Calculated properties

At the r2SCAN + spin-orbit coupling level, electrons in Sc3InS6 (R3) shows a highest power factor over relaxation time (300 K) of 18 ×10¹⁰ W/(m K² s), a highest power factor over relaxation time (600 K) of 34 ×10¹⁰ W/(m K² s) and a highest power factor over relaxation time (900 K) of 42 ×10¹⁰ W/(m K² s).

According to HSE06 + spin-orbit coupling, conduction electrons in monoclinic Hf2TeS6 (C2/m) has a highest power factor over relaxation time (with a coefficient of at least 100 microvolt per K, 600 K) of 17 ×10¹⁰ W/(m K² s).

At the r2SCAN + spin-orbit coupling level, conduction electrons in orthorhombic BaMg5Si3 (Cmcm) (remark: The undoped crystal's own electrons and holes change the coefficient by 10 μV/K or more up to 10¹⁹ per cm³ at 300 K, up to 10²⁰ at 600 K and up to 10²⁰ at 900 K, and the second set's often at heavier doping and lower temperature too. Those values, of which some even have their sign reversed, hang on the overlap, and on giving electrons and holes the same relaxation time. r2SCAN can close a real gap. HSE06 gives these bands a gap of 0.07 eV) shows a highest power factor over relaxation time (300 K) of 9.5 ×10¹⁰ W/(m K² s), a highest power factor over relaxation time (600 K) of 25 ×10¹⁰ W/(m K² s) and a highest power factor over relaxation time (900 K) of 40 ×10¹⁰ W/(m K² s).

At the r2SCAN + spin-orbit coupling level, conduction electrons in triclinic Nb2Se9 (P-1) (remark: The undoped crystal's own electrons and holes change the coefficient by 10 μV/K or more up to 10¹⁹ per cm³ at 900 K, and the second set's often at heavier doping and lower temperature too. Those values hang on the gap, and on giving electrons and holes the same relaxation time. r2SCAN usually makes a gap too narrow. HSE06 gives these bands a gap of 1.48 eV) shows a highest power factor over relaxation time (300 K) of 13 ×10¹⁰ W/(m K² s), a highest power factor over relaxation time (600 K) of 23 ×10¹⁰ W/(m K² s) and a highest power factor over relaxation time (900 K) of 27 ×10¹⁰ W/(m K² s).

At the r2SCAN + spin-orbit coupling level, conduction electrons in black arsenic (remark: The undoped crystal's own electrons and holes change the coefficient by 10 μV/K or more up to 10¹⁸ per cm³ at 300 K, up to 10¹⁹ at 600 K and up to 10²⁰ at 900 K, and the second set's often at heavier doping and lower temperature too. Those values hang on the gap, and on giving electrons and holes the same relaxation time. r2SCAN usually makes a gap too narrow. HSE06 gives these bands a gap of 0.28 eV) shows a highest power factor over relaxation time (with a coefficient of at least 100 microvolt per K, 300 K) of 2.8 ×10¹⁰ W/(m K² s) and a highest power factor over relaxation time (with a coefficient of at least 100 microvolt per K, 600 K) of 32 ×10¹⁰ W/(m K² s).

According to r2SCAN + spin-orbit coupling, electrons in Cu2Al2TeSe3 (C2) has a highest power factor over relaxation time (300 K) of 1.6 ×10¹⁰ W/(m K² s), a highest power factor over relaxation time (600 K) of 4.5 ×10¹⁰ W/(m K² s) and a highest power factor over relaxation time (900 K) of 14 ×10¹⁰ W/(m K² s).

At the HSE06 + spin-orbit coupling level, holes in CaZnAs (C2/m) shows a highest power factor over relaxation time (300 K) of 6.1 ×10¹⁰ W/(m K² s), a highest power factor over relaxation time (600 K) of 18 ×10¹⁰ W/(m K² s) and a highest power factor over relaxation time (900 K) of 31 ×10¹⁰ W/(m K² s).

At the r2SCAN + spin-orbit coupling level, conduction electrons in rhombohedral ZrCl (zirconium monochloride) (R-3m) (remark: The undoped crystal's own electrons and holes change the coefficient by 10 μV/K or more up to 10²¹ per cm³ at 300 K, up to 10²¹ at 600 K and up to 10²¹ at 900 K, and the second set's often at heavier doping and lower temperature too. Those values hang on the overlap, and on giving electrons and holes the same relaxation time. r2SCAN can close a real gap. HSE06 gives these bands no gap) shows a highest power factor over relaxation time (300 K) of 6.4 ×10¹⁰ W/(m K² s), a highest power factor over relaxation time (600 K) of 18 ×10¹⁰ W/(m K² s) and a highest power factor over relaxation time (900 K) of 26 ×10¹⁰ W/(m K² s).

At the r2SCAN + spin-orbit coupling level, conduction electrons in cubic Si7C (P-43m) (remark: The undoped crystal's own electrons and holes change the coefficient by 10 μV/K or more up to 10¹⁹ per cm³ at 300 K, up to 10²⁰ at 600 K and up to 10²⁰ at 900 K, and the second set's often at heavier doping and lower temperature too. Those values, of which some even have their sign reversed, hang on the overlap, and on giving electrons and holes the same relaxation time. r2SCAN can close a real gap. HSE06 gives these bands a gap of 0.20 eV) shows a highest power factor over relaxation time (300 K) of 3.5 ×10¹⁰ W/(m K² s), a highest power factor over relaxation time (600 K) of 14 ×10¹⁰ W/(m K² s) and a highest power factor over relaxation time (900 K) of 30 ×10¹⁰ W/(m K² s).

At the r2SCAN + spin-orbit coupling level, hole-type charge carriers in rhombohedral GST124 (remark: The undoped crystal's own electrons and holes change the coefficient by 10 μV/K or more up to 10¹⁸ per cm³ at 300 K, up to 10¹⁹ at 600 K and up to 10²⁰ at 900 K, and the second set's often at heavier doping and lower temperature too. Those values hang on the gap, and on giving electrons and holes the same relaxation time. r2SCAN usually makes a gap too narrow. HSE06 gives these bands a gap of 0.21 eV) shows a highest power factor over relaxation time (300 K) of 18 ×10¹⁰ W/(m K² s), a highest power factor over relaxation time (600 K) of 42 ×10¹⁰ W/(m K² s) and a highest power factor over relaxation time (900 K) of 64 ×10¹⁰ W/(m K² s).

According to HSE06 + spin-orbit coupling, holes in LaBS3 (Pna21) has a highest power factor over relaxation time (300 K) of 15 ×10¹⁰ W/(m K² s), a highest power factor over relaxation time (600 K) of 22 ×10¹⁰ W/(m K² s) and a highest power factor over relaxation time (900 K) of 25 ×10¹⁰ W/(m K² s).

At the HSE06 + spin-orbit coupling level, conduction electrons in orthorhombic Sr(N3)2 (strontium azide) (Fddd) shows a highest power factor over relaxation time (300 K) of 4.6 ×10¹⁰ W/(m K² s), a highest power factor over relaxation time (600 K) of 12 ×10¹⁰ W/(m K² s) and a highest power factor over relaxation time (900 K) of 21 ×10¹⁰ W/(m K² s).

At the r2SCAN + spin-orbit coupling level, hole-type charge carriers in cubic Rb2SnCl6 (rubidium hexachlorostannate) (Fm-3m) shows a highest power factor over relaxation time (300 K) of 26 ×10¹⁰ W/(m K² s), a highest power factor over relaxation time (600 K) of 44 ×10¹⁰ W/(m K² s) and a highest power factor over relaxation time (900 K) of 52 ×10¹⁰ W/(m K² s).

At the HSE06 + spin-orbit coupling level, holes in BaGa2Se4 (Cccm) shows a highest power factor over relaxation time (with a coefficient of at least 100 microvolt per K, 300 K) of 8.6 ×10¹⁰ W/(m K² s).

At the r2SCAN + spin-orbit coupling level, conduction electrons in hexagonal Sr6GaN5 (P6_3/mcm) (remark: The undoped crystal's own electrons and holes change the coefficient by 10 μV/K or more up to 10¹⁸ per cm³ at 600 K and up to 10¹⁹ at 900 K, and the second set's often at heavier doping and lower temperature too. Those values hang on the gap, and on giving electrons and holes the same relaxation time. r2SCAN usually makes a gap too narrow. HSE06 gives these bands a gap of 1.17 eV) shows a highest power factor over relaxation time (300 K) of 2.3 ×10¹⁰ W/(m K² s), a highest power factor over relaxation time (600 K) of 6.6 ×10¹⁰ W/(m K² s) and a highest power factor over relaxation time (900 K) of 12 ×10¹⁰ W/(m K² s).

According to HSE06 + spin-orbit coupling, conduction electrons in triclinic GeAs2O7 (P-1) has a highest power factor over relaxation time (300 K) of 2.7 ×10¹⁰ W/(m K² s), a highest power factor over relaxation time (600 K) of 7.6 ×10¹⁰ W/(m K² s) and a highest power factor over relaxation time (900 K) of 14 ×10¹⁰ W/(m K² s).

According to r2SCAN + spin-orbit coupling, hole-type charge carriers in monoclinic ZnBe2Se3 (Cc) has a highest power factor over relaxation time (with a coefficient of at least 100 microvolt per K, 600 K) of 26 ×10¹⁰ W/(m K² s).

At the r2SCAN + spin-orbit coupling level, hole-type charge carriers in tetragonal La2ZnTi2O8 (P-4m2) shows a highest power factor over relaxation time (300 K) of 12 ×10¹⁰ W/(m K² s), a highest power factor over relaxation time (600 K) of 31 ×10¹⁰ W/(m K² s) and a highest power factor over relaxation time (900 K) of 46 ×10¹⁰ W/(m K² s).

At the HSE06 + spin-orbit coupling level, hole-type charge carriers in monoclinic ordered CuGaTe1.5Se0.5 (C2) shows a highest power factor over relaxation time (300 K) of 5.2 ×10¹⁰ W/(m K² s), a highest power factor over relaxation time (600 K) of 18 ×10¹⁰ W/(m K² s) and a highest power factor over relaxation time (900 K) of 38 ×10¹⁰ W/(m K² s).

According to r2SCAN + spin-orbit coupling, hole-type charge carriers in monoclinic RhSbAs (P2_1/c) (remark: The undoped crystal's own electrons and holes change the coefficient by 10 μV/K or more up to 10¹⁹ per cm³ at 600 K and up to 10²⁰ at 900 K, and the second set's often at heavier doping and lower temperature too. Those values hang on the gap, and on giving electrons and holes the same relaxation time. r2SCAN usually makes a gap too narrow. HSE06 gives these bands a gap of 0.59 eV) has a highest power factor over relaxation time (with a coefficient of at least 100 microvolt per K, 300 K) of 26 ×10¹⁰ W/(m K² s).

According to HSE06, conduction electrons in scheelite-type samarium arsenate has a highest power factor over relaxation time (with a coefficient of at least 100 microvolt per K, 300 K) of 20 ×10¹⁰ W/(m K² s).

At the HSE06 + spin-orbit coupling level, hole-type charge carriers in monoclinic Hf3N4 (hafnium(IV) nitride) (C2/m) shows a highest power factor over relaxation time (300 K) of 16 ×10¹⁰ W/(m K² s), a highest power factor over relaxation time (600 K) of 40 ×10¹⁰ W/(m K² s) and a highest power factor over relaxation time (900 K) of 69 ×10¹⁰ W/(m K² s).

According to r2SCAN + spin-orbit coupling, conduction electrons in orthorhombic CuAlTeSe (I2_12_12_1) has a highest power factor over relaxation time (300 K) of 1.6 ×10¹⁰ W/(m K² s), a highest power factor over relaxation time (600 K) of 7.6 ×10¹⁰ W/(m K² s) and a highest power factor over relaxation time (900 K) of 18 ×10¹⁰ W/(m K² s).

At the r2SCAN + spin-orbit coupling level, conduction electrons in orthorhombic NiP (nickel monophosphide) (Pbca) (remark: The undoped crystal's own electrons and holes change the coefficient by 10 μV/K or more up to 10²¹ per cm³ at 300 K, up to 10²¹ at 600 K and up to 10²¹ at 900 K, and the second set's often at heavier doping and lower temperature too. Those values hang on the overlap, and on giving electrons and holes the same relaxation time. r2SCAN can close a real gap. HSE06 gives these bands no gap) shows a highest power factor over relaxation time (300 K) of 0.79 ×10¹⁰ W/(m K² s), a highest power factor over relaxation time (600 K) of 3.0 ×10¹⁰ W/(m K² s) and a highest power factor over relaxation time (900 K) of 4.7 ×10¹⁰ W/(m K² s).